Simulation summary

1. Al2BN2Sb [P3m1]: BLYP density of states within about 0.4 eV of the Fermi level 0.116 states/eV per atom
2. HfCrNb2C4 [C2/m], magnetic moments reversed on every other (001) plane: PBEsol density of states within about 0.4 eV of the Fermi level 0.445 states/eV per atom, largest spin moment on one atom 1.698 μB, energy relative to the ferromagnetic start 49.06 meV per Cr atom
3. pyrochlore Lu2V2O7 [Fd-3m]: PBEsol (remark: doubtful: the average over energy may be far from the value at the Fermi level itself, and can even change the other way) density of states within about 0.4 eV of the Fermi level 0.480 states/eV per atom
4. WNb3S7Te [Pm], at 3 GPa: SOGGA density of states within about 0.4 eV of the Fermi level 0.607 states/eV per atom
5. MnWSe4 [P2/c]: PBEsol density of states within about 0.4 eV of the Fermi level 0.570 states/eV per atom, spin polarisation near the Fermi level -8.80 %, largest spin moment on one atom 1.798 μB
6. PtNiGe2 [Pm], (100) biaxial strain, ε = +1.2%: r2SCAN density of states within about 0.4 eV of the Fermi level 0.296 states/eV per atom, energy relative to the unstrained cell 2.907 meV/atom, mean in-plane stress, positive in tension 2.636 GPa
7. NbW3Se7Te [P3m1]: r2SCAN density of states within about 0.4 eV of the Fermi level 0.250 states/eV per atom
8. SnSeTe [P1], with the lattice vectors of WSeTe: optPBE-vdW density of states within about 0.4 eV of the Fermi level 0.423 states/eV per atom
9. SrCuO6I [P-31c], -3% biaxial (0001) strain at constant perpendicular cell length: PBEsol (remark: doubtful: the average over energy may be far from the value at the Fermi level itself, and can even change the other way) density of states within about 0.4 eV of the Fermi level 0.552 states/eV per atom
10. NbMoSi2C4 [P3m1], P3m1 order with 30% unlike pairs: WC (remark: doubtful: the average over energy may be far from the value at the Fermi level itself, and can even change the other way) density of states within about 0.4 eV of the Fermi level 0.444 states/eV per atom
11. Cd4LaZn [Pmma]: r2SCAN density of states within about 0.4 eV of the Fermi level 0.357 states/eV per atom
12. YZr3N4 [P6_3/mmc]: PBEsol density of states within about 0.4 eV of the Fermi level 0.296 states/eV per atom, shear modulus (Hill average) 152.3 GPa, Young's modulus (Hill average) 377.2 GPa, elastic constant C11 431.6 GPa, elastic constant C12 136.3 GPa, elastic constant C13 147.9 GPa